DFT results

## alpha-Al₂O₃, aluminum-site scandium (Sc_{Al}), M_tot = 0 μ_B at q = 0, M_tot = 1 μ_B at q = -1
HISS results
remark: the carrier changes its orbital on the way; such barriers missed their lab check, and real ones can be far lower
Marcus-theory energy barrier to electron capture, initial charge 0: 0.00 eV

## ordered Hf₀.₅Zr₀.₅O₂ (Pc, No. 7), hydrogen in an interstitial position paired with oxygen-site fluorine (Hᵢ–F_{O}), O site, CN = 1 Hf + 2 Zr, ⟨d⟩ = 2.11 Å, M = 1 μB (q = +1) and 0 μB (q = 0), metastable geometry for q = +1
DD-r2SCAN results
remark: one charge is never the lowest (negative U); such values missed their lab check
Franck–Condon energy E_FC in final charge state +1, from the ground-state geometry of initial charge state 0: 1.67 eV
Huang–Rhys factor for lattice relaxation after the charge-state change 0 → +1, evaluated in charge state +1: 47
ħΩ (charge +1, +1/0 configuration coordinate): 32 meV
Franck–Condon energy E_FC in final charge state 0, from the ground-state geometry of initial charge state +1: 2.01 eV
Huang–Rhys factor for lattice relaxation after the charge-state change +1 → 0, evaluated in charge state 0: 46
ħΩ (charge 0, +1/0 configuration coordinate): 40 meV